Simulation summary

ordered MgSi0.5Ge0.5O3 (Amm2), 2:2 superlattice
functional: GGA-PBEsol
remark: doubtful
direction-averaged hole mass m_h (harmonic mean): 2.212 m0

ordered HfAuIn0.5Ga0.5 (R3m), 1:1 superlattice
functional: WC
direction-averaged hole mass m_h (harmonic mean): 0.741 m0

CsRbAgCuTe2 (P3m1), 1:1 superlattice
functional: GGA-PBEsol
direction-averaged hole mass m_h (harmonic mean): 0.138 m0

Bi2VSbO8 (I-4), 1 + 1 superlattice
functional: GGA-PBEsol
direction-averaged hole mass m_h (harmonic mean): 1.218 m0

ordered AgAl0.5Ga0.5S2 (P2221), 2:2 superlattice
functional: SCAN
direction-averaged hole mass m_h (harmonic mean): 0.739 m0

Rb2Al2AsP (P2/m), 1 + 1 superlattice
functional: MS1
direction-averaged hole mass m_h (harmonic mean): 0.521 m0

TiO2 (titanium dioxide) (I41/amd)
functional: r²SCAN
remark: doubtful
direction-averaged hole mass m_h (harmonic mean): 1.347 m0
experiment: TiO2 (anatase, I41/amd): hole mass 0.8 m_e (298 K)

LiLuPdSi (F-43m)
functional: LDA (VWN)
direction-averaged hole mass m_h (harmonic mean): 0.252 m0

Si4N4SO (Cm)
functional: HSE
remark: doubtful
direction-averaged hole mass m_h (harmonic mean): 2.511 m0

ordered ZnTe0.5Se0.5 (I-42d)
functional: r²SCAN
direction-averaged hole mass m_h (harmonic mean): 0.298 m0

Ag2ScAlO4 (P2/c), 2:2 superlattice
functional: GGA-PBEsol
direction-averaged hole mass m_h (harmonic mean): 1.625 m0
G_VRH: 50.24 GPa
Hill-averaged Young's modulus: 135.6 GPa
ν_H: 0.350
longitudinal wave velocity of the polycrystalline aggregate: 6.022 km/s
transverse sound velocity v_t of the polycrystalline aggregate: 2.896 km/s

ordered Li0.5Na0.5Ta0.5Nb0.5Se3 (Amm2), 2:2 superlattice
functional: GGA-PBEsol
direction-averaged hole mass m_h (harmonic mean): 0.683 m0

ordered Hf0.5Zr0.5SnS4 (P21/m), 2:2 superlattice
functional: r2SCAN+D3(BJ)
direction-averaged hole mass m_h (harmonic mean): 0.712 m0
50th-percentile optical transition energy: 5.298 eV

MgSnN2 (magnesium tin nitride) (Cm)
functional: AK13
remark: doubtful
direction-averaged hole mass m_h (harmonic mean): 1.776 m0

Hf2Fe3As2 (R3m)
functional: r²SCAN
direction-averaged hole mass m_h (harmonic mean): 0.427 m0

Cd2Mg4S2Te3Se (Cm)
functional: GLLB-SC
direction-averaged hole mass m_h (harmonic mean): 0.425 m0

wurtzite MgSe (P63mc)
functional: r²SCAN
direction-averaged hole mass m_h (harmonic mean): 0.642 m0

Ag2AlGaO4 (R-3m), 2 + 2 superlattice
functional: r²SCAN
remark: doubtful
direction-averaged hole mass m_h (harmonic mean): 0.842 m0

SrY2Se2S2 (P2), 2 + 2 superlattice
functional: vdW-DF3-opt2
direction-averaged hole mass m_h (harmonic mean): 0.624 m0

CsLaCdS3 (Cmcm)
functional: SOGGA
remark: doubtful
direction-averaged hole mass m_h (harmonic mean): 0.825 m0

CaPbTl2Se2Br2 (R3m), 1:1 superlattice
functional: MVS
direction-averaged hole mass m_h (harmonic mean): 0.401 m0

ordered TlKSe0.5S0.5 (Pmc21), 1:1 superlattice
functional: DFT-LDA
direction-averaged hole mass m_h (harmonic mean): 1.420 m0

HfZrO4 (P21), 4 + 4 superlattice
functional: GGA-PBEsol
remark: doubtful
direction-averaged hole mass m_h (harmonic mean): 3.121 m0

matlockite-type BaFI (P4/nmm)
functional: DFT-LDA
remark: doubtful
direction-averaged hole mass m_h (harmonic mean): 0.805 m0